Q: What does PET-MAD-S 1.6+D3(BJ) (machine-learned potential) give for ordered In0.5Ga0.5S0.25Te0.25Se0.5 (No. 6)?
A: The Voigt–Reuss–Hill shear modulus is 15.91 GPa, the Young's modulus (Voigt–Reuss–Hill average) is 39.85 GPa, the largest normal-mode wavenumber at the simulation cell's Brillouin-zone center is 297.1 1/cm, the mixing enthalpy with respect to Pm In$_{2}$Ga$_{2}$SSe$_{3}$ and Pm In$_{2}$Ga$_{2}$STe$_{3}$ is 6.826 meV atom⁻¹ and the Poisson's ratio (Voigt–Reuss–Hill average) is 0.253.

Q: What does PET-OMat-S (machine-learned potential) give for HfTaNb$_{7}$ intermetallic (Cm, #8)?
A: The Voigt–Reuss–Hill shear modulus is 19.32 GPa, the Young's modulus (Voigt–Reuss–Hill average) is 55.66 GPa, the largest normal-mode wavenumber at the simulation cell's Brillouin-zone center is 181.8 1/cm, the mixing enthalpy with respect to C2/m Ta$_{2}$Nb$_{7}$ and C2/m Hf$_{2}$Nb$_{7}$ is 4.764 meV atom⁻¹, the Poisson's ratio (Voigt–Reuss–Hill average) is 0.441 and the longitudinal wave velocity of the polycrystalline aggregate is 4.267 km/s.

Q: What does MACE-MPA-0 (machine-learned potential) give for aluminum scandium oxide (Al$_{3}$ScO$_{6}$) (R$\bar{3}$, #148)?
A: The Voigt–Reuss–Hill shear modulus is 75.78 GPa, the Young's modulus (Voigt–Reuss–Hill average) is 200.4 GPa, the c$_{11}$ is 289.3 GPa, the c$_{12}$ is 139.1 GPa, the c$_{13}$ is 142.3 GPa and the c$_{33}$ is 267.1 GPa.

Task: estimate the r²SCAN result for potassium bismuth oxide (K$_{2}$Bi$_{2}$O$_{5}$) (P1, #1).
Answer: Voigt–Reuss–Hill shear modulus 15.12 GPa, Young's modulus (Voigt–Reuss–Hill average) 38.20 GPa, largest normal-mode wavenumber at the simulation cell's Brillouin-zone center 628.8 1/cm, Poisson's ratio (Voigt–Reuss–Hill average) 0.264, longitudinal wave velocity of the polycrystalline aggregate 2.941 km/s and aggregate shear-wave velocity V$_{S}$ 1.667 km/s

Task: estimate the MACE-MPA-0 (machine-learned potential) result for molybdenum nickel germanide (MoNiGe) (Pnma, #62).
Answer: Voigt–Reuss–Hill shear modulus 64.74 GPa, Young's modulus (Voigt–Reuss–Hill average) 176.0 GPa, Poisson's ratio (Voigt–Reuss–Hill average) 0.359, longitudinal wave velocity of the polycrystalline aggregate 5.620 km/s, aggregate shear-wave velocity V$_{S}$ 2.633 km/s and Θ$_{D}$ (elastic) 370.9 K

Task: estimate the GGA-PBEsol result for magnesium aluminum selenide (MgAl$_{2}$Se$_{4}$) (P$\bar{4}$2m, #111).
Answer: Voigt–Reuss–Hill shear modulus 19.15 GPa, Young's modulus (Voigt–Reuss–Hill average) 49.71 GPa, c$_{11}$ 61.17 GPa, c$_{12}$ 45.63 GPa and c$_{13}$ 27.29 GPa

Task: estimate the vdW-DF2 result for calcium mercury iodide (Ca$_{2}$HgI$_{4}$) (R$\bar{3}$m, #166).
Answer: Voigt–Reuss–Hill shear modulus 5.79 GPa, Young's modulus (Voigt–Reuss–Hill average) 14.66 GPa, c$_{11}$ 25.32 GPa, c$_{12}$ 6.72 GPa and c$_{13}$ 5.45 GPa

Task: estimate the SevenNet-l3i5 (machine-learned potential) result for ZnSr$_{2}$S$_{2}$F$_{2}$ (P$\bar{4}$m2, #115).
Answer: Voigt–Reuss–Hill shear modulus 31.19 GPa, Young's modulus (Voigt–Reuss–Hill average) 79.83 GPa, c$_{11}$ 120.5 GPa, c$_{12}$ 26.30 GPa, c$_{13}$ 41.65 GPa and c$_{33}$ 86.11 GPa

Task: estimate the MACE-MPA-0 (machine-learned potential) result for zirconium platinum germanide (ZrPtGe) (P$\bar{6}$2m, #189).
Answer: Voigt–Reuss–Hill shear modulus 63.03 GPa, Young's modulus (Voigt–Reuss–Hill average) 166.9 GPa, c$_{11}$ 231.8 GPa, c$_{12}$ 118.1 GPa, c$_{13}$ 131.7 GPa and c$_{33}$ 198.2 GPa

Q: What does MACE-MPA-0 (machine-learned potential) give for Pb4Cd2Se3STe2 (Cm)?
A: The Voigt–Reuss–Hill shear modulus is 15.10 GPa, the Young's modulus (Voigt–Reuss–Hill average) is 40.58 GPa, the largest normal-mode wavenumber at the simulation cell's Brillouin-zone center is 181.4 1/cm, the mixing enthalpy with respect to P3m1 Pb$_{2}$CdSe$_{2}$Te and P3m1 Pb$_{2}$CdS$_{2}$Te is 2.914 meV atom⁻¹, the Poisson's ratio (Voigt–Reuss–Hill average) is 0.344 and the longitudinal wave velocity of the polycrystalline aggregate is 2.907 km/s.

Task: estimate the GGA-PBEsol result for strontium vanadium oxide (Sr$_{3}$V$_{2}$O$_{6}$) (I4/mmm, #139) (remark: doubtful).
Answer: Voigt–Reuss–Hill shear modulus 78.54 GPa, Young's modulus (Voigt–Reuss–Hill average) 196.9 GPa, c$_{11}$ 279.6 GPa, c$_{12}$ 90.63 GPa, c$_{13}$ 71.72 GPa and c$_{33}$ 193.5 GPa

Task: estimate the GGA-PBEsol result for B7P2Bi3Sb2 (R3m).
Answer: Voigt–Reuss–Hill shear modulus 78.03 GPa, Young's modulus (Voigt–Reuss–Hill average) 187.2 GPa, c$_{11}$ 208.6 GPa, c$_{12}$ 56.75 GPa, c$_{13}$ 37.62 GPa and c$_{33}$ 253.4 GPa

Q: What does PET-OMat-S (machine-learned potential) give for Ba$_{4}$Pt intermetallic (P2/m, #10)?
A: The Voigt–Reuss–Hill shear modulus is 5.67 GPa, the Young's modulus (Voigt–Reuss–Hill average) is 14.38 GPa, the Poisson's ratio (Voigt–Reuss–Hill average) is 0.268, the longitudinal wave velocity of the polycrystalline aggregate is 1.994 km/s, the aggregate shear-wave velocity V$_{S}$ is 1.122 km/s and the Θ$_{D}$ (elastic) is 97.79 K.

Q: What does EAM (force field) give for Ni$_{7}$Al intermetallic (I4/mmm, #139)?
A: The Voigt–Reuss–Hill shear modulus is 73.65 GPa, the Young's modulus (Voigt–Reuss–Hill average) is 194.0 GPa, the c$_{11}$ is 224.2 GPa, the c$_{12}$ is 157.7 GPa, the c$_{13}$ is 154.7 GPa and the c$_{33}$ is 212.2 GPa.

Task: estimate the MACE-MPA-0 (machine-learned potential) result for Cs$_{2}$TeBr$_{3}$Cl$_{3}$ (Cm, #8).
Answer: Voigt–Reuss–Hill shear modulus 5.66 GPa, Young's modulus (Voigt–Reuss–Hill average) 13.93 GPa, Poisson's ratio (Voigt–Reuss–Hill average) 0.231, longitudinal wave velocity of the polycrystalline aggregate 2.126 km/s, aggregate shear-wave velocity V$_{S}$ 1.258 km/s and Θ$_{D}$ (elastic) 123.2 K

Task: estimate the PET-OMAD-S+D3(BJ) (machine-learned potential) result for SiGeS$_{2}$Se$_{2}$ (P2$_{1}$, #4).
Answer: Voigt–Reuss–Hill shear modulus 11.93 GPa, Young's modulus (Voigt–Reuss–Hill average) 29.93 GPa, largest normal-mode wavenumber at the simulation cell's Brillouin-zone center 529.4 1/cm, mixing enthalpy with respect to P21/c SiSSe and P21/c GeSSe 1.825 meV atom⁻¹ and Poisson's ratio (Voigt–Reuss–Hill average) 0.254